formula; space group; case; functional; remark; result
MnCo2; Cmcm; -; mBEEF; -; density of states within about 0.2 eV of the Fermi energy 1.061 states/eV per atom
TlSnGaF6; P3, no. 143; Ag_Sn center, 1 out of 6; HSE06; doubtful: it includes the strain energy of another functional's geometry; substitution energy E_sub 2.38 eV
NbOBr2; P-1; -; LDA; -; theoretical minimum direct band gap 0.798 eV
Sc2SbBi; P63/mmc, no. 194; -; revTPSS; -; density of states within about 0.4 eV of the Fermi energy 0.285 states/eV per atom
MnW2B4; Immm, no. 71; -; r2SCAN; -; "density of states within about 0.4 eV of the Fermi energy 0.424 states/eV per atom; DOS spin polarization near EF 18.69 %; largest on-site spin moment 3.017 μB"
Pb2HfTiO6; Cm, no. 8; Va_O⁰ center (site 4 of 4), 30-atom supercell, referenced to the pure elements; WC; doubtful: it includes the strain energy of another functional's geometry; E_form 5.32 eV
Ti5Ni3(1 1 0) slab; P4/mmm, no. 123; t_film = 4.2 Å; LDA; -; vacuum work function 3.86 eV
Ba2SiSe2S2; P21/m; -; MACE-MPA-0 (machine-learned potential); -; formation enthalpy -1.53 eV per atom
Si2CGe(1 1 0) slab; Fmm2, no. 42; t_film = 13.0 Å; BEEF-vdW; -; theoretical minimum direct band gap 0.406 eV
PuIn; P4/mmm, no. 123; -; PBEsol; -; "density of states within about 0.2 eV of the Fermi energy 2.415 states/eV per atom; mean Fermi velocity ⟨vF⟩ 1.694 10⁵ m/s; DOS spin polarization near EF 81.89 %; largest on-site spin moment 5.186 μB"
Al; P4132; (001) surface, 5.2 Å film; mBEEF; -; density of states within about 0.2 eV of the Fermi energy 0.342 states/eV per atom
MgHg2Zn3Te6; P3m1; In substituting for Hg (site 2 of 2), 1 in 8; HSE06; -; "theoretical width of the largest electronic gap close to EF 0.933 eV; theoretical gap between the highest occupied and lowest unoccupied levels 0.000 eV"